Calculated properties

A neutral F vacancy in Cs2HfF4Cl2 [C2/m] (36-atom cell) was studied in r2SCAN meta-GGA, where its net spin moment of the cell equals 1 μB.
YbIr2 [Fd-3m] was studied in HSE06 hybrid DFT, where its density of states within about 0.4 eV of the Fermi level equals 0.530 states/eV per atom.